According to r2SCAN+rVV10//rev-vdW-DF2, the reaction 1/4 [CuCl]4(g) + 1/2 N2H4(g) → Cu(s) + 1/2 NHNH(g) + HCl(g) (remark: this method missed its lab check, putting depositions too far uphill) has a reaction energy without zero-point or thermal corrections of 0.54 eV, a Gibbs free energy of reaction at 200 °C and 1 bar partial pressure of each gas of -0.02 eV, a Gibbs free energy of reaction at 300 °C and 1 bar partial pressure of each gas of -0.11 eV and a Gibbs free energy of reaction at 400 °C and 1 bar partial pressure of each gas of -0.20 eV.
According to LDA on r2SCAN+rVV10 geometries, a shorted capacitor of tetragonal (P4mm) KNbO3 (001) between LaO-ended LaNiO3(001) electrodes (17 cation planes thick, ending in NbO2, cubic perovskite LaNiO3 strained to fit the film, abrupt single-domain model) (remark: the same calculation in r2SCAN+rVV10 missed its lab check; sensitive to the k-mesh; carriers spilled into the film in r2SCAN+rVV10, so barriers and fields reflect a pinned band edge, not the interface; rough, as the potential in the film isn't linear; includes any change in the interface's bonding) has an n-type Schottky barrier for P away from the electrode relative to P toward it of 0.05 eV.
According to transition-state theory on r2SCAN+rVV10, the reaction Si-Si + HF → Si-F + H-Si of one molecule with one Si-Si bond in amorphous Si:H at 10 at.% H concentration (cell composition H12Si108) (at one 2.45 Å bond picked for a low transition state, with the attacked Si bonded to 4 Si, and the leaving Si to 4 Si at angles of 102°, 114° and 118° to the bond) (remark: not checked against measurements; a learned potential made the glass; other bonds change too; some cells of the glass have a lower form; may be several orders of magnitude too high; the highest of 4 saddles; a higher saddle may lie on the way; no tunnelling or back reaction) has a base-10 logarithm of the per-bond reaction rate in s⁻¹ under equilibrium with the gas phase (p = 1 bar, T = 25 °C) of -2.0.
At the harmonic transition-state theory on RPBE//rev-vdW-DF2 level, decomposition of adsorbed Mo(CH2CHCH2)(CO) to adsorbed Mo(CO) and adsorbed CH2CHCH2 on the Mo(110) surface shows a log10(k1/s⁻¹), forward step, T = 200 °C of 5.1, a log10(k1/s⁻¹), forward step, T = 300 °C of 6.4, a log10(k1/s⁻¹), forward step, T = 400 °C of 7.4 and a log10 of the reverse rate coefficient in s⁻¹ per surface site at 300 °C, for unit coverages of the reacting species of 9.3.
According to r2SCAN+rVV10, the etch step (*O)3SiF + HCl(g) → (*O)2SiClF + *OH (HCl breaking the Si-O back bond) on amorphous SiO2 surface with 1.4 free OH/nm² (at the Si that starts bonded to F at 1.58, O at 1.62, O at 1.64 and O at 1.66 Å, whose 1.66 Å bond breaks, 1.45 nm² cell) (remark: one patch of a glass that a learned potential made; one site of one small amorphous model; the surface is metastable, as it has a lower form) has a bond length d_Si–Cl in the product for the bond formed in the reaction of 2.04 Å and a bond length d_O–H in the product for the bond formed in the reaction of 0.96 Å.
At the optB88-vdW//rev-vdW-DF2 level, decomposition of adsorbed Ru(CO)4 to adsorbed Ru(CO)3 and adsorbed CO on the Ru(0001) surface (remark: the same calculation in rev-vdW-DF2 missed its lab check; it probably has a faster way to split; an earlier saddle may be higher) shows a transition-state energy relative to the adsorbed reactant of 0.10 eV and an ETS relative to the gas-phase reactant of -3.81 eV.
At the optB88-vdW//rev-vdW-DF2 level, the decomposition of chemisorbed or physisorbed SiCl3N(CH3)2 to surface-bound SiCl2N(CH3)2 and Cl on Co/Si-terminated CoSi2(110) (remark: the same calculation in rev-vdW-DF2 missed its lab check) shows a transition-state energy relative to the adsorbed reactant of 0.48 eV and an ETS relative to the gas-phase reactant of -0.37 eV.
At the r2SCAN+rVV10 level, Zn single atom on freestanding graphene with a one-hexagon pore whose 6 edge atoms are singly passivated by F (remark: this method missed its lab check) shows an ETS − E_free atom for penetration through the sheet of 2.82 eV, a saddle-point energy for Zn permeation through the sheet, relative to bulk Zn of 4.50 eV and a saddle-point energy for permeation through the sheet, relative to an adatom on the pristine sheet of 2.96 eV.
At the PBE0-D3(BJ)//ωB97X-D3(BJ) level, gaseous MoCl5(NHMe) (name: pentachloro(methylamido)molybdenum) (remark: not checked against measurements) shows an IE_v of 9.76 eV, an EA_vert of 3.95 eV, an adiabatic electron affinity (AEA) of 4.24 eV and a vertical detachment energy of the anion of 4.38 eV.
According to DFT (r2SCAN), an unsupported nanowire of diameter 0.87 nm with its axis along [100], made of PtAl [#198] (20 atoms per repeat, as Al10Pt10) has a fraction of bulk bonds broken in the ideal cut (bond cutoff 3.12 Å) of 31 % and a fraction of undercoordinated atoms in the ideal bulk-cut structure of 80 %.
According to RPBE//rev-vdW-DF2, Ni/Si-terminated NiSi(111) with adsorbed SiHI (remark: the same calculation in rev-vdW-DF2 missed its lab check) has a formation energy relative to SiH4(g), HI(g) and H2(g) of -1.15 eV.
At the PBE0-D3(BJ) level, the gas-phase reaction WOF4(CO) → WOF4 + CO shows an initial-state W-C bond length for the ligand that is lost of 2.705 Å, a Wiberg-Mayer bond order to the leaving group (total) of 0.15, a relaxed force constant of the bond that breaks of 27 N/m, a sum of Bader atomic charges over the leaving ligand in the reactant of 0.06 e and an electronic dissociation energy with fragments kept at their geometries in the reactant of 39 kJ/mol.